Calculated properties

Ta substituting for Re at the I2 intrinsic stacking fault on (0001) in Re in P6_3/mmc, No. 194 was studied in RPBE on r2SCAN geometries (remark: not checked against measurements), where its E_seg at the site nearest the fault plane, negative for binding equals -0.430 eV. Ge substituting for Ti at the unstable stacking fault for 1/3[-12-10] slip on (10-10) in Ti in P6_3/mmc, No. 194 was studied in PBEsol on r2SCAN geometries (remark: not checked against measurements), where its E_seg at the site nearest the fault plane, negative for binding equals 0.420 eV and its E_seg at the most stable site near the fault, negative for binding equals -0.151 eV. Ir in place of one Ni atom 1.4 Å below the Al-terminated NiAl(100) surface was studied in r2SCAN+rVV10 on rescaled rev-vdW-DF2 geometries (remark: the same calculation in rev-vdW-DF2 missed its lab check on pure metals), where its energy change on moving the impurity to this site from an equivalent site 4.3 Å below the surface equals -0.14 eV. Li interstitial at the (111) intrinsic stacking fault in C in Fd-3m, No. 227 (net charge +1 e) was studied in PBEsol on rescaled r2SCAN geometries (VASP) (remark: not checked against measurements), where its E_seg at the most favorable fault site, negative for attraction to the fault equals -0.976 eV. Y substituting for Pt at the unstable stacking fault for 1/6[11-2] slip on (111) in Pt in Fm-3m, No. 225 was studied in RPBE on r2SCAN geometries (remark: not checked against measurements), where its E_seg at the site nearest the fault plane, negative for binding equals -0.243 eV. Within r2SCAN+rVV10 on rescaled rev-vdW-DF2 geometries, Rh substituting for one Si atom in the outermost atomic layer of Si-terminated IrSi(011) (unit cell with b < a < c) (remark: the same calculation in rev-vdW-DF2 missed its lab check on pure metals; reference state: a whole plane shifted sideways, so it may depend on the slab's size) is found to have an energy change on moving the impurity to this site from an equivalent site 4.5 Å below the surface of -0.85 eV.